Calculated properties

| crystal | space group | functional | electron effective mass [m_e] |
|---|---|---|---|
| NaH2PO4·2H2O | P212121 | r2SCAN | 0.54 |